We ran PBE on Ba3ZrTi2O9 (Cmmm, #65) (+1.5% axial strain in the [100] direction) and found that its E_strain is 2.216 meV atom⁻¹ and its stress along the uniaxial loading direction (positive for tension) is 3.650 GPa.

We ran PBE on RuNiSnSi (Pmn21, #31) ((100) plane strained biaxially by +1.6%) (remark: doubtful) and found that its E_strain is 2.926 meV atom⁻¹.

When CaMg2Sb2 (P-3m1, #164) (-1% axial strain in the [11-20] direction) is calculated with PBE, the E_strain is 0.603 meV atom⁻¹ and the stress along the uniaxial loading direction (positive for tension) is -0.659 GPa.

We ran LDA on V2WMoS8 (Pmm2, #25) ((010) plane strained biaxially by -0.75%) and found that its E_strain is 1.584 meV atom⁻¹ and its half-trace of the in-plane stress tensor (compression negative) is -2.061 GPa.

We ran CHGNet 0.3.0 (machine-learned potential) on TaNbS2F4 (P4/mmm, #123) (-2% axial strain in the [100] direction) (remark: doubtful: the cell isn't fully relaxed) and found that its E_strain is 6.611 meV atom⁻¹ and its stress along the uniaxial loading direction (positive for tension) is -5.026 GPa.

We ran PBE on CuBiSCl2 (Cmcm, #63) (-3% axial strain in the [010] direction) and found that its E_strain is 1.862 meV atom⁻¹ and its stress along the uniaxial loading direction (positive for tension) is -0.783 GPa.

We ran PBEsol on AuNiPdSn (P3m1) (-2% biaxial strain in the (11-20) plane) (remark: doubtful) and found that its E_strain is 4.435 meV atom⁻¹.

When BST50 (BaSrTi2O6) (P4mm, #99) (+2.4% uniaxial deformation along [100], cell otherwise fixed) is calculated with PBE, the E_strain is 5.890 meV atom⁻¹ and the stress along the uniaxial loading direction (positive for tension) is 5.887 GPa.

When HfMoO5 (Pm, #6) ((001) plane strained biaxially by +1.5%) is calculated with PET-OMat-S+D3(BJ) (machine-learned potential), the E_strain is 4.888 meV atom⁻¹ and the half-trace of the in-plane stress tensor (compression negative) is 3.759 GPa.

We ran rigid-ion Morse (force field) on alpha-Fe2O3 (R-3c) (+3% biaxial strain in the (0001) plane) and found that its E_strain is 20.58 meV atom⁻¹ and its half-trace of the in-plane stress tensor (compression negative) is 11.29 GPa.

We ran SevenNet-0 (machine-learned potential) on B19 MoIr (+1% axial strain in the [010] direction) and found that its E_strain is 1.066 meV atom⁻¹ and its stress along the uniaxial loading direction (positive for tension) is 2.058 GPa.

When Pb2HfTiO6 (Fm-3m) (-1.5% biaxial strain in the (001) plane) is calculated with PBEsol, the E_strain is 7.315 meV atom⁻¹ and the half-trace of the in-plane stress tensor (compression negative) is -5.953 GPa.

We ran PBE on a two-dimensional (2D) nanosheet of Pb3GeSSe2Te (-0.75% uniaxial strain along the shortest lattice vector) and found that its E_strain is 0.286 meV atom⁻¹ and its uniaxial stress (tension positive) is -0.239 N/m.

When MnNiP (P-62m, #189) ((11-20) plane strained biaxially by +1.6%) is calculated with PET-OMat-S (machine-learned potential), the E_strain is 4.131 meV atom⁻¹ and the half-trace of the in-plane stress tensor (compression negative) is 3.455 GPa.

We ran PBEsol on NaLi2Sc3N3Cl3 (Cm) (-1.2% biaxial strain in the (010) plane) and found that its E_strain is 1.825 meV atom⁻¹ and its half-trace of the in-plane stress tensor (compression negative) is -1.700 GPa.

We ran PBEsol on NaFeN (P63mc, #186) ((10-10) plane strained biaxially by -0.5%) and found that its E_strain is 0.379 meV atom⁻¹ and its half-trace of the in-plane stress tensor (compression negative) is -0.995 GPa.

We ran MACE-MPA-0 (machine-learned potential) on Fe3Rh3AsP2 (Pm) (+0.75% uniaxial strain along [010]) and found that its E_strain is 0.261 meV atom⁻¹ and its stress along the uniaxial loading direction (positive for tension) is 0.867 GPa.

When cubic strontium magnesium tungstate ((001) plane strained biaxially by +2.4%) is calculated with PET-MAD-S 1.6 (machine-learned potential), the E_strain is 11.65 meV atom⁻¹ and the half-trace of the in-plane stress tensor (compression negative) is 6.031 GPa.

When HfSSe (P3m1) (+2.25% shear strain between [1-100] and [0001]) is calculated with SevenNet-l3i5+D3(BJ) (machine-learned potential), the E_strain is 0.563 meV atom⁻¹ and the stress in shear is 0.351 GPa.

When Sc3In2N5 (R-3m, #166) ((0001) plane strained biaxially by -0.75%) is calculated with MACE-MPA-0+D3(BJ) (machine-learned potential), the E_strain is 1.937 meV atom⁻¹ and the half-trace of the in-plane stress tensor (compression negative) is -3.592 GPa.

When a two-dimensional (2D) nanosheet of Ga2TeSe (in-plane ε_xx = ε_yy = +0.5%) is calculated with PET-OMat-S (machine-learned potential), the E_strain is 0.413 meV atom⁻¹ and the average in-plane stress σ_2D (+ tensile, − compressive) is 0.381 N/m.

When AlB2N3 (Cmc21, #36) ((010) plane strained biaxially by +1.6%) is calculated with MACE-MPA-0 (machine-learned potential), the E_strain is 6.523 meV atom⁻¹ and the half-trace of the in-plane stress tensor (compression negative) is 8.693 GPa.

When B1 sodium hydride (-1.2% axial strain in the [001] direction) is calculated with LDA, the E_strain is 0.307 meV atom⁻¹ and the stress along the uniaxial loading direction (positive for tension) is -0.654 GPa.

When geikielite (MgTiO3) (R-3) (-2% uniaxial strain along [11-20]) is calculated with PBEsol, the E_strain is 3.370 meV atom⁻¹ and the stress along the uniaxial loading direction (positive for tension) is -4.924 GPa.

We ran PBE on SnSiO4 (P2, #3) ((001) plane strained biaxially by +2%) and found that its E_strain is 1.376 meV atom⁻¹ and its half-trace of the in-plane stress tensor (compression negative) is 0.941 GPa.

We ran PET-MAD-S 1.6 (machine-learned potential) on a two-dimensional (2D) nanosheet of GaSbBr6 (in-plane ε_xx = ε_yy = +6%) and found that its E_strain is 29.05 meV atom⁻¹ and its average in-plane stress σ_2D (+ tensile, − compressive) is 1.435 N/m.

We ran PBEsol on GST124 (GeSb2Te4) (R-3m, #166) ((10-10) plane strained biaxially by +0.5%) and found that its E_strain is 0.274 meV atom⁻¹ and its half-trace of the in-plane stress tensor (compression negative) is 0.307 GPa.

When Ag8Cu7Al (P3m1, #156) (+1.5% uniaxial deformation along [11-20], cell otherwise fixed) is calculated with EAM (force field), the E_strain is 1.650 meV atom⁻¹ and the stress along the uniaxial loading direction (positive for tension) is 2.280 GPa.

When V4CN3 (Pm-3m) (-2.4% uniaxial strain along [001]) is calculated with PET-OMat-S (machine-learned potential), the E_strain is 9.229 meV atom⁻¹ and the stress along the uniaxial loading direction (positive for tension) is -14.33 GPa.

We ran PET-OMAD-S (machine-learned potential) on TiSiC2 (P63mc, #186) ((0001) plane strained biaxially by +3%) and found that its E_strain is 18.36 meV atom⁻¹ and its half-trace of the in-plane stress tensor (compression negative) is 7.530 GPa.

We ran LDA on a two-dimensional (2D) nanosheet of Sb2SeTe2 (in-plane ε_xx = ε_yy = -1.5%) and found that its E_strain is 3.783 meV atom⁻¹ and its average in-plane stress σ_2D (+ tensile, − compressive) is -1.379 N/m.

When Cs2GeI6 (Fm-3m, #225) (-3.6% axial strain in the [110] direction) is calculated with SevenNet-0 (machine-learned potential), the E_strain is 1.578 meV atom⁻¹ and the stress along the uniaxial loading direction (positive for tension) is -0.337 GPa.